Calculations on ordered AlP0.5As0.5 (space group R-3m) ((0001) plane strained biaxially by +1.6%) with revTPSS yield a volume of 17 Å³/atom.